RuPdSi2 (P2_1, #4) by r²SCAN -> E_f -0.6 eV atom⁻¹